Computed values

We ran HSE06 (partly with r2SCAN force constants) + T-matrix on interstitial As in diamond-cubic Ge (Fd-3m) (charge -1) (remark: not checked against measurements; from a small supercell, whose images affect the defect strongly) and found that its lowest resonant phonon-scattering frequency (sharp or broad, from the scattering phase shifts) is 1.4 THz.
We ran HSE06+D3(BJ)//r2SCAN+rVV10 on a single Nb adatom on α-cristobalite SiO2(101) with 4.9 single silanols per nm² (unreacted with the surface) (remark: the same calculation in r2SCAN+rVV10 missed its lab check; rests on an intact structure that is metastable against reacting with the surface) and found that its binding energy against the free atom (positive if bound) is 1.06 eV.